Calculated properties

formula & case & functional & remark & N_contacts/A for Hf(film)–Ru(electrode) [per nm²] & shortest distance from a film hafnium atom to an electrode ruthenium atom [Å] & mean interfacial bond length between film Hf and electrode Ru [Å] \\
\hline
a shorted capacitor of polar (Pca21) HfO2 (111) between Ru(0001) electrodes & 6 cation planes thick, hcp Ru strained to fit the film, abrupt single-domain model, polarization counted from cubic fluorite, with 1/2 N added for each outermost cation at its top interface, polarized away from the top interface, at the interface that the polarization points away from & r2SCAN+rVV10 & not checked against measurements & 26.7 & 3.06 & 3.52 \\